First-principles data

[phonons alone in PBEsol, at 300 K] Zr3C2N (P-3m1): electron λ_mfp(300 K) = 14.0 nm
[phonons alone in PBEsol, at 300 K] AgCa2N (P-1): electron λ_mfp(300 K) = 15.6 nm
[the Boltzmann equation for a metal (on r2SCAN's electron-phonon coupling, with PBEsol's spin-orbit correction)] Th3YC2As2 (R3m): electron λ_mfp(300 K) = 3.6 nm, ρph(300 K) = 112.92 μΩ·cm, r2SCAN resistivity of a square wire of width 8 nm at 300 K, including any spin-orbit correction = 105.4 μΩ·cm, τ_Drude (300 K, r2SCAN, SOC-corrected where applicable) = 6.9 fs, r2SCAN electrical resistivity anisotropy ratio (max/min, including any SOC correction) = 6.99, minimum over directions of the phonon-limited resistivity ρ at 300 K (r2SCAN, with SOC correction if any) = 80.67 μΩ·cm
[phonons alone in PBEsol, at 300 K] Ni2Nb5B5 (Cmcm): electron λ_mfp(300 K) = 7.3 nm
[phonons alone in PBEsol, at 300 K] LaZn2Al2 (I4/mmm): electron λ_mfp(300 K) = 13.5 nm
[phonons alone in r2SCAN, at 300 K] AuMgSb (F-43m): electron λ_mfp(300 K) = 22.5 nm
[phonons alone in PBEsol, at 300 K] TiVRe2 (Fm-3m): electron λ_mfp(300 K) = 13.2 nm
[phonons alone in PBEsol, at 300 K] ZnNi2Ge (Fm-3m): electron λ_mfp(300 K) = 5.4 nm
[phonons alone in PBEsol, at 300 K] SnYSi (Cmcm): electron λ_mfp(300 K) = 9.9 nm
[phonons alone in PBEsol, at 300 K] Cu2LiO3 (Pmmn): electron λ_mfp(300 K) = 7.9 nm
[phonons alone in PBEsol, at 300 K] BeZrC (P6_3/mmc): electron λ_mfp(300 K) = 34.1 nm
[phonons alone in PBEsol, at 300 K] PtPdSi (P-62m): electron λ_mfp(300 K) = 12.4 nm
[phonons alone in PBEsol, at 300 K] MnP-type NiGe: electron λ_mfp(300 K) = 13.8 nm
[phonons alone in r2SCAN, at 300 K] VMo7 (P4/mmm): electron λ_mfp(300 K) = 13.6 nm, ρph(300 K) from r2SCAN with any SOC correction = 6.43 μΩ·cm
[phonons alone in PBEsol, at 300 K] Al4RuMo2B2 (Pmmn): electron λ_mfp(300 K) = 11.1 nm
[phonons alone in PBEsol, at 300 K] ZrSiSe (P4/nmm): electron λ_mfp(300 K) = 25.3 nm
[phonons alone in PBEsol, at 300 K] BeNbZr2B5 (P3m1): electron λ_mfp(300 K) = 41.0 nm
[phonons alone in PBEsol, at 300 K] Au2Ag3Rb (P6/mmm): electron λ_mfp(300 K) = 23.4 nm
[phonons alone in PBEsol, at 300 K] ZrN (P6_3/mmc): electron λ_mfp(300 K) = 10.1 nm
[phonons alone in PBEsol, at 300 K] SnSc2N (P6_3/mmc): electron λ_mfp(300 K) = 13.2 nm
[phonons alone in r2SCAN, at 300 K] IrMgPm (P2_1/m): electron λ_mfp(300 K) = 9.3 nm
[phonons alone in r2SCAN, at 300 K] CuNiCaP2 (P4/nmm): electron λ_mfp(300 K) = 10.4 nm
[phonons alone in PBEsol, at 300 K] In7SnO12 (R-3): electron λ_mfp(300 K) = 52.8 nm
[phonons alone in PBEsol, at 300 K] PtTe (P6_3mc): electron λ_mfp(300 K) = 6.2 nm
[phonons alone in PBEsol, at 300 K] HgK (P-1): electron λ_mfp(300 K) = 8.4 nm
[phonons alone in PBEsol, at 300 K] V5Ti2C4N3 (R-3m): electron λ_mfp(300 K) = 4.9 nm
[phonons alone in r2SCAN, at 300 K] half-Heusler CuMgSb: electron λ_mfp(300 K) = 27.4 nm
[phonons alone in r2SCAN, at 300 K] RhRuZrY4N (Cc): electron λ_mfp(300 K) = 1.9 nm, ρph(300 K) = 172.78 μΩ·cm
[phonons alone in PBEsol, at 300 K] Sc3S4 (Cmmm): electron λ_mfp(300 K) = 10.9 nm
[phonons alone in PBEsol, at 300 K] Be5Ni3Co (I4mm): electron λ_mfp(300 K) = 15.0 nm
[phonons alone in PBEsol, at 300 K] AlTi2C MAX phase (P6_3/mmc): electron λ_mfp(300 K) = 15.9 nm
[phonons alone in PBEsol, at 300 K] L10 PdZn (P4/mmm): electron λ_mfp(300 K) = 33.1 nm